Simulation summary

| Crystal | Space group | Method | Excess of the smallest direct bandgap over the fundamental bandgap at the DD-r2SCANH level [eV] |
|---|---|---|---|
| trigonal Sr₂CaF₆ | P-3m1 | DD-r2SCANH with spin-orbit coupling | 0.15 |
| Li6BBiN2 | P1 | DD-r2SCANH with spin-orbit coupling | 0.02 |
| tetragonal KUOF₅ | I4mm | DD-r2SCANH with spin-orbit coupling | 0.00 |
| orthorhombic BiHfTaO₆ | Pna2₁ | DD-r2SCANH with spin-orbit coupling | 0.12 |